DFT results

Task: estimate the a photovoltaic cell's simulation (drift-diffusion, with HSE06's gap and AMSET on r2SCAN's bands) result for triclinic TeSe in P1.
Answer: PCE under a 520 nm laser 18.0 %, PV cell fill factor under monochromatic laser light at 520 nm 75 %, J_sc/P_in (520 nm laser) 419 mA/W and open-circuit photovoltage under laser excitation at 520 nm 0.57 V

Q: What does a photovoltaic cell's simulation (drift-diffusion, with HSE06's gap and AMSET on r2SCAN's bands) give for tetragonal Ga2GeSe in I-42d?
A: The PCE under a 520 nm laser is 30.5 %, the PV cell fill factor under monochromatic laser light at 520 nm is 82 %, the J_sc/P_in (520 nm laser) is 412 mA/W and the open-circuit photovoltage under laser excitation at 520 nm is 0.90 V.

Q: What does a photovoltaic cell's simulation (drift-diffusion, with HSE06's gap and AMSET on r2SCAN's bands) give for monoclinic LaSiTe3 in P2_1/c?
A: The PCE under a 520 nm laser is 48.8 %, the PV cell fill factor under monochromatic laser light at 520 nm is 86 %, the J_sc/P_in (520 nm laser) is 412 mA/W and the open-circuit photovoltage under laser excitation at 520 nm is 1.39 V.

Task: estimate the a photovoltaic cell's simulation (drift-diffusion, with HSE06's gap and AMSET on r2SCAN's bands) result for Ag2GeS3 in Cmc21.
Answer: PCE under a 520 nm laser 41.6 %, PV cell fill factor under monochromatic laser light at 520 nm 85 %, J_sc/P_in (520 nm laser) 400 mA/W and open-circuit photovoltage under laser excitation at 520 nm 1.22 V